Computed values

PBEsol ΔSCF on r2SCAN+rVV10 geometries gives a surface Ru atom (bonded to H, 6 Al and 4 Ru, and to Si of the adsorbate; 0.1 Å above the adsorbate-free surface's top heavy atom) beside reacted SiHCl3 (split into Cl2Si (on Ru), H (on Ru) and Cl (on Al and Ru)) on clean (110) surface of RuAl (coverage 1.00 per nm²) (remark: its lab check passed, but had no case like this; its calibration, in a metal, may not carry over; other products may be lower) a core-level Ru 3d5/2 binding energy (from the Fermi level, calibrated to one measured line) of 278.93 eV.
PBEsol ΔSCF on r2SCAN+rVV10 geometries gives a surface Ru atom (bonded to H and 9 Ru; level with the adsorbate-free surface's top heavy atom; one of 2 alike) beside reacted BuSH (split into C4H9S (on Ru) and H (on Ru)) on clean Ru(0001) surface (coverage 0.99 per nm²) (remark: its lab check passed, but had no case like this; other products may be lower) a core-level Ru 3d5/2 binding energy (from the Fermi level, calibrated to one measured line) of 279.68 eV and a core-level Ru 3d5/2 binding-energy shift (relative to the substrate's own line) of -0.31 eV.
RPBE ΔSCF on r2SCAN+rVV10 geometries gives a Ru atom (in C8H10O2Ru; bonded to 6 C, and to Ta of the surface) of the adsorbed product of the step Ru(dmbd)(CO)3 → Ru(dmbd)(CO)2* + CO* (dmbd = 2,3-dimethylbutadiene) on clean Ta(110) surface (coverage 0.81 per nm²) (remark: its lab check passed, but had no case like this; its calibration, in a metal, may not carry over; the product may have lower forms; less sure for a transition metal in a compound) a core-level Ru 3d5/2 binding energy (from the Fermi level, calibrated to one measured line) of 280.22 eV.